moly disilicide (MoSi2) in I4/mmm, C11b structure, uniaxial strain perpendicular to (110), in-plane lattice parameters fixed; r²SCAN; E_strain at tensile strain ε = 1.2%: 2.7 meV atom⁻¹; E_strain at tensile strain ε = 3%: 16.3 meV atom⁻¹; E_strain at tensile strain ε = 6%: 60.3 meV atom⁻¹; E_strain at tensile strain ε = 9%: 125.3 meV atom⁻¹
RuAl in Pm-3m, in shear on (001) along [100], other stresses relaxed; r²SCAN (remark: past the first instability in r2SCAN); deformation energy (17.5% strain in shear): 158.3 meV atom⁻¹; deformation energy (21% strain in shear): 220.1 meV atom⁻¹; deformation energy (24.5% strain in shear): 288.4 meV atom⁻¹; deformation energy (28% strain in shear): 360.7 meV atom⁻¹; deformation energy (31.5% strain in shear): 434.2 meV atom⁻¹
ruthenium monosilicide (RuSi) in Pm-3m, under uniaxial tension along [110], all other stress components relaxed; r²SCAN; E_strain at tensile strain ε = 1%: 0.9 meV atom⁻¹; E_strain at tensile strain ε = 2.5%: 5.7 meV atom⁻¹; E_strain at tensile strain ε = 5%: 23.3 meV atom⁻¹
SrTiO3 in Pm-3m, cubic perovskite structure, in shear on (110) along [1-10], other stresses relaxed; r²SCAN (remark: in r2SCAN the structure is unstable, or nearly so, even before it's strained); deformation energy (21% strain in shear): 176.9 meV atom⁻¹; deformation energy (24.5% strain in shear): 231.3 meV atom⁻¹; deformation energy (28% strain in shear): 288.5 meV atom⁻¹; deformation energy (31.5% strain in shear): 347.6 meV atom⁻¹; deformation energy (35% strain in shear): 406.9 meV atom⁻¹; deformation energy (38.5% strain in shear): 465.6 meV atom⁻¹
magnesium monoxide (MgO) in Fm-3m, under (001)[110] shear, all other stress components relaxed; r²SCAN; deformation energy (21% strain in shear): 180.4 meV atom⁻¹; deformation energy (24.5% strain in shear): 232.9 meV atom⁻¹; deformation energy (26.2% strain in shear): 259.1 meV atom⁻¹; deformation energy (28% strain in shear): 284.2 meV atom⁻¹
metallic silver (Ag) in Fm-3m, under (111)[11-2] shear, all other stress components relaxed; r²SCAN; deformation energy (1.4% strain in shear): 0.2 meV atom⁻¹; deformation energy (3.5% strain in shear): 1.1 meV atom⁻¹; deformation energy (7% strain in shear): 4.0 meV atom⁻¹; deformation energy (10.5% strain in shear): 8.3 meV atom⁻¹; deformation energy (12.2% strain in shear): 10.7 meV atom⁻¹; deformation energy (14% strain in shear): 13.1 meV atom⁻¹
gallium monoarsenide (GaAs) in F-43m, ordered alloy with Sb substituting for 1 of 8 As atoms, F-43m Ga8As7Sb cell, zero net charge, (111)[11-2] shear deformation with all other strains free to relax; r²SCAN; deformation energy (1.4% strain in shear): 0.7 meV atom⁻¹; deformation energy (3.5% strain in shear): 3.4 meV atom⁻¹; deformation energy (7% strain in shear): 12.7 meV atom⁻¹; deformation energy (10.5% strain in shear): 27.3 meV atom⁻¹; deformation energy (14% strain in shear): 46.5 meV atom⁻¹; deformation energy (17.5% strain in shear): 69.5 meV atom⁻¹
hafnium(IV) oxide (HfO2) in P21/c, tensile loading ∥ [001], lateral and shear stresses relaxed, baddeleyite structure, a < b < c, monoclinic angle β = 100°; r²SCAN; E_strain at tensile strain ε = 1%: 0.7 meV atom⁻¹; E_strain at tensile strain ε = 2.5%: 4.8 meV atom⁻¹; E_strain at tensile strain ε = 5%: 21.0 meV atom⁻¹; E_strain at tensile strain ε = 6.2%: 33.1 meV atom⁻¹; E_strain at tensile strain ε = 7.2%: 44.3 meV atom⁻¹; E_strain at tensile strain ε = 7.5%: 47.3 meV atom⁻¹
Si in Fd-3m, in tension along [110], other stresses relaxed; r²SCAN; E_strain at tensile strain ε = 15%: 187.3 meV atom⁻¹; E_strain at tensile strain ε = 17.5%: 241.9 meV atom⁻¹; E_strain at tensile strain ε = 20%: 298.8 meV atom⁻¹; E_strain at tensile strain ε = 22.5%: 356.3 meV atom⁻¹; E_strain at tensile strain ε = 25%: 413.1 meV atom⁻¹; E_strain at tensile strain ε = 27.5%: 469.1 meV atom⁻¹
nickel monosilicide (NiSi) in Pnma, structure type MnP, b < a < c, shear plane (010), shear direction [001], all other σ_ij = 0; r²SCAN; deformation energy (1.4% strain in shear): 0.9 meV atom⁻¹; deformation energy (3.5% strain in shear): 5.4 meV atom⁻¹; deformation energy (7% strain in shear): 21.3 meV atom⁻¹; deformation energy (8.8% strain in shear): 32.3 meV atom⁻¹; deformation energy (10.5% strain in shear): 44.2 meV atom⁻¹; deformation energy (11.2% strain in shear): 49.2 meV atom⁻¹
aluminium nitride (AlN) in P63mc, ordered alloy with Sc substituting for 1 of 2 Al atoms, wurtzite phase, neutral P3m1 AlScN2 cell with complete (0001) layers of Sc, sheared on the (10-10) plane in the [-12-10] direction, remaining stresses relaxed to zero; r²SCAN; deformation energy (1.4% strain in shear): 0.6 meV atom⁻¹; deformation energy (3.5% strain in shear): 3.7 meV atom⁻¹; deformation energy (7% strain in shear): 14.4 meV atom⁻¹; deformation energy (10.5% strain in shear): 30.8 meV atom⁻¹; deformation energy (14% strain in shear): 51.3 meV atom⁻¹; deformation energy (16.5% strain in shear): 66.8 meV atom⁻¹
tantalum(III) nitride (TaN) in Fm-3m, under (110)[1-10] shear, all other stress components relaxed; r²SCAN (remark: in r2SCAN the structure is unstable, or nearly so, even before it's strained); deformation energy (14% strain in shear): 145.0 meV atom⁻¹; deformation energy (17.5% strain in shear): 198.7 meV atom⁻¹
lithium metatantalate (LiTaO3) in R3c, structure type LiNbO3, tensile axis ∥ [10-1-1], other σ_ij = 0; r²SCAN; E_strain at tensile strain ε = 1%: 0.7 meV atom⁻¹; E_strain at tensile strain ε = 2.5%: 4.6 meV atom⁻¹; E_strain at tensile strain ε = 5%: 16.2 meV atom⁻¹; E_strain at tensile strain ε = 6.2%: 23.7 meV atom⁻¹; E_strain at tensile strain ε = 7.5%: 31.7 meV atom⁻¹; E_strain at tensile strain ε = 8.8%: 40.1 meV atom⁻¹
gallium mononitride (GaN) in P63mc, ordered alloy with Al substituting for 1 of 4 Ga atoms, hexagonal wurtzite, P3m1-symmetric Ga3AlN4 cell with no net charge, containing pure Al (0001) atomic layers, stretched along [0001], free of lateral and shear stress; r²SCAN; E_strain at tensile strain ε = 14%: 212.1 meV atom⁻¹; E_strain at tensile strain ε = 14.5%: 224.1 meV atom⁻¹; E_strain at tensile strain ε = 15%: 235.9 meV atom⁻¹; E_strain at tensile strain ε = 15.6%: 250.9 meV atom⁻¹; E_strain at tensile strain ε = 16.2%: 265.8 meV atom⁻¹; E_strain at tensile strain ε = 17.5%: 293.8 meV atom⁻¹
elemental rhodium (Rh) in Fm-3m, compression ∥ [100], all other σ_ij = 0; r²SCAN (remark: past the first instability in r2SCAN); stored elastic energy at 12% strain in compression: 200.4 meV atom⁻¹; stored elastic energy at 13% strain in compression: 230.7 meV atom⁻¹; stored elastic energy at 14% strain in compression: 260.7 meV atom⁻¹
titanium disilicide (TiSi2) in Fddd, C54 cell with b < a < c, fully relaxed shear deformation in the (001)[100] slip system; r²SCAN; deformation energy (1.4% strain in shear): 0.7 meV atom⁻¹; deformation energy (3.5% strain in shear): 4.3 meV atom⁻¹; deformation energy (7% strain in shear): 17.3 meV atom⁻¹; deformation energy (10.5% strain in shear): 39.4 meV atom⁻¹; deformation energy (14% strain in shear): 70.3 meV atom⁻¹; deformation energy (17.5% strain in shear): 108.8 meV atom⁻¹
indium monophosphide (InP) in F-43m, under (111)[-1-12] shear, all other stress components relaxed; r²SCAN; deformation energy (21% strain in shear): 111.4 meV atom⁻¹; deformation energy (24.5% strain in shear): 153.3 meV atom⁻¹; deformation energy (28% strain in shear): 200.4 meV atom⁻¹
nickel monoaluminide (NiAl) in Pm-3m, compression ∥ [111], all other σ_ij = 0; r²SCAN (remark: past the first instability in r2SCAN); stored elastic energy at 12% strain in compression: 258.6 meV atom⁻¹; stored elastic energy at 14% strain in compression: 378.0 meV atom⁻¹; stored elastic energy at 16% strain in compression: 530.3 meV atom⁻¹; stored elastic energy at 18% strain in compression: 720.8 meV atom⁻¹; stored elastic energy at 20% strain in compression: 955.8 meV atom⁻¹; stored elastic energy at 22% strain in compression: 1242.7 meV atom⁻¹
copper (Cu) in Fm-3m, isotropic in-plane tensile strain, (100) orientation, out-of-plane lattice spacing optimized; r²SCAN; elastic strain energy per atom under a biaxial strain of 0.8%: 0.6 meV atom⁻¹; elastic strain energy per atom under a biaxial strain of 2%: 3.4 meV atom⁻¹; elastic strain energy per atom under a biaxial strain of 4%: 11.5 meV atom⁻¹; elastic strain energy per atom under a biaxial strain of 5%: 16.2 meV atom⁻¹; elastic strain energy per atom under a biaxial strain of 6%: 20.9 meV atom⁻¹; elastic strain energy per atom under a biaxial strain of 8%: 29.2 meV atom⁻¹
Ge in Fd-3m, in compression along [111], other stresses relaxed; r²SCAN; stored elastic energy at 20% strain in compression: 429.3 meV atom⁻¹
zinc monoxide (ZnO) in P63mc, B4 structure, fully relaxed (pure) shear in the (10-11)[-12-10] system; r²SCAN; deformation energy (31.5% strain in shear): 121.4 meV atom⁻¹
Ti in P63/mmc, in tension along [0001], other stresses relaxed; r²SCAN (remark: in r2SCAN the structure is unstable, or nearly so, even before it's strained); E_strain at tensile strain ε = 15%: 159.1 meV atom⁻¹; E_strain at tensile strain ε = 17.5%: 201.8 meV atom⁻¹; E_strain at tensile strain ε = 20%: 245.4 meV atom⁻¹; E_strain at tensile strain ε = 22.5%: 290.8 meV atom⁻¹; E_strain at tensile strain ε = 25%: 338.4 meV atom⁻¹; E_strain at tensile strain ε = 27.5%: 388.6 meV atom⁻¹
carborundum (SiC) in F-43m, under (111)[11-2] shear, all other stress components relaxed; r²SCAN; deformation energy (1.4% strain in shear): 1.0 meV atom⁻¹; deformation energy (3.5% strain in shear): 6.3 meV atom⁻¹; deformation energy (7% strain in shear): 24.4 meV atom⁻¹; deformation energy (10.5% strain in shear): 52.9 meV atom⁻¹; deformation energy (14% strain in shear): 90.6 meV atom⁻¹; deformation energy (17.5% strain in shear): 136.2 meV atom⁻¹
tantalum trialuminide (TaAl3) in I4/mmm, D022 structure, in tension along [110], other stresses relaxed; r²SCAN; E_strain at tensile strain ε = 15%: 223.8 meV atom⁻¹; E_strain at tensile strain ε = 17.5%: 282.7 meV atom⁻¹; E_strain at tensile strain ε = 20%: 341.6 meV atom⁻¹; E_strain at tensile strain ε = 22.5%: 398.1 meV atom⁻¹